Simulation summary

r2SCAN+rVV10 with HSE06 band edges predicts that SrSe(100) on a Sr2TiO4(001) substrate has a VBO (SrSe relative to Sr2TiO4) of 0.840 eV and a CBO (SrSe relative to Sr2TiO4) of 0.246 eV.
r2SCAN+rVV10 with HSE06 band edges predicts that AlInAs2(100) [zincblende (110)] on a hexagonal MoTe2(0001) substrate, fit 2 has a VBO (AlInAs2 relative to MoTe2) of -0.203 eV and a CBO (AlInAs2 relative to MoTe2) of -0.0138 eV.
r2SCAN+rVV10 with HSE06 band edges gives TlBr(110) on a ZnO(11-20) substrate a VBO (TlBr relative to ZnO) of 0.488 eV and a CBO (TlBr relative to ZnO) of -0.183 eV.
r2SCAN+rVV10 with HSE06 band edges predicts that PbTi3O7(001) on a WSe2(0001) substrate has a VBO (PbTi3O7 relative to WSe2) of -1.93 eV and a CBO (PbTi3O7 relative to WSe2) of -0.0619 eV.
r2SCAN+rVV10 with HSE06 band edges predicts that MgAl2O4(100) on a ZnGa2Se4(100) substrate has a VBO (MgAl2O4 relative to ZnGa2Se4) of -2.84 eV and a CBO (MgAl2O4 relative to ZnGa2Se4) of 2.00 eV.
r2SCAN+rVV10 with HSE06 band edges gives KYS2(10-14) on a BaSnO3(100) substrate a VBO (KYS2 relative to BaSnO3) of 1.82 eV and a CBO (KYS2 relative to BaSnO3) of 2.49 eV.
r2SCAN+rVV10 with HSE06 band edges gives I4/mmm Tb2O2Te(103) on P4/nmm LaOCl(001) (remark: 4f levels left out) a VBO (Tb2O2Te relative to LaOCl) of 3.07 eV and a CBO (Tb2O2Te relative to LaOCl) of -0.771 eV.
r2SCAN+rVV10 with HSE06 band edges gives CaCl2(110) on a CaHBr(001) substrate a VBO (CaCl2 relative to CaHBr) of -1.11 eV and a CBO (CaCl2 relative to CaHBr) of 0.784 eV.